## WF5 + SiH3F abstraction channel of the gas-phase WF6 + SiH3 reaction
PBE0-D3(BJ)//ωB97X-D3(BJ) results
remark: the same calculation in ωB97M-V missed its lab check on transition metals' reaction enthalpies; strong spin-orbit coupling is left out
ΔH_rxn at 298 K: -114.4 kJ mol⁻¹